r²SCAN on HSE06 geometries run on diamond cubic Si (Fd-3m), interstitial Mn (Mn_i), charge +1, spin 2, about C3v symmetry, nucleus: Si with 4 Si at 2.35 to 2.36 Å, 4.75 Å from the atom with the most spin (remark: the isotropic part lacks core polarization) finished: ²⁹Si isotropic hyperfine coupling constant = 3.03 MHz, silicon-29 dipolar hyperfine coupling constant (A∥ − A_iso)/2 = -0.27 MHz
PBEsol on HSE06 geometries run on 3C-SiC, Si vacancy (V_Si), 3C polytype, charge +1, spin 1/2, about C2v symmetry, nucleus: Si with 4 C at 1.86 to 1.90 Å, 3.72 Å from the atom with the most spin, mean of 4 alike (remark: a lower, rearranged state exists; the state is in doubt; may be spin-contaminated; the isotropic part lacks core polarization) finished: ²⁹Si isotropic hyperfine coupling constant = -3.99 MHz, silicon-29 dipolar hyperfine coupling constant (A∥ − A_iso)/2 = -0.17 MHz
HSE run on beta-Si3N4, interstitial C (C_i), charge -1, spin 1/2, about Cs symmetry, nucleus: Si with 5 N at 1.76 to 1.94 Å, 1.9 Å from the atom with the most spin (remark: the isotropic part lacks core polarization) finished: ²⁹Si isotropic hyperfine coupling constant = 23.4 MHz, silicon-29 dipolar hyperfine coupling constant (A∥ − A_iso)/2 = 0.28 MHz
DD-PBE0 on HSE06 geometries run on quartz (SiO2) (P3221), As incorporated on the Si sublattice adjacent to B incorporated on the Si sublattice (As_Si–B_Si), charge +1, spin 1/2, about C1 symmetry, nucleus: Si with 4 O at 1.59 to 1.70 Å, 1.7 Å from the atom with the most spin (remark: HSE06, which gave the structure, may spread the hole too far; the isotropic part lacks core polarization) finished: ²⁹Si isotropic hyperfine coupling constant = 21.4 MHz, silicon-29 dipolar hyperfine coupling constant (A∥ − A_iso)/2 = -0.68 MHz